Computed values

A neutral vacant As site (Va_As) (site 4 of 4) in InGa4NAs4 (R3m) (supercell of 40 atoms) was studied in DFT (r2SCAN), where its average outward breathing displacement of the defect's nearest neighbours equals -0.084 angstrom and its maximum host-atom displacement Δr_max equals 0.133 angstrom.

Pd8SeS (P-4) was studied in DFT (r2SCAN), where its cell volume per atom equals 15.4 A^3/atom.

Within HSEsol, Sc4TiO4Se4 (C2/m) is found to have a calculated band-gap energy of 0.59 eV.

Within DFT (r2SCAN), Ba2CuZn (R3m) is found to have a cell length a of 4.529 angstrom, a lattice parameter c of 25.53 angstrom, a D_calc of 4.433 g cm⁻³, a mean nearest-neighbour distance of 2.993 angstrom and a minimum interatomic distance of 2.615 angstrom.

A (110)-oriented surface of Pt4Cu (I4/m) (film thickness 4.3 Å) was studied in DFT-LDA, where its work function Φ equals 5.84 eV.

A (110)-oriented surface of MnPd2In (Fm-3m) (film thickness 6.7 Å) was studied in hybrid DFT (HSE06), where its work function Φ equals 4.33 eV.

Sn substituting for Al in Rh3CuAl2 (P4/mmm) (1 in 8) was studied in r2SCAN+SOC, where its average DOS within approximately ±0.4 eV of the Fermi level equals 0.484 states/eV per atom.

A Pd-for-Pt substitution (Pd_Pt) (site 2 of 4) in Pt9Zn2Sn (P4/mmm) (site fraction 1/18) was studied in hybrid DFT (HSE06), where its average DOS within approximately ±0.4 eV of the Fermi level equals 0.558 states/eV per atom.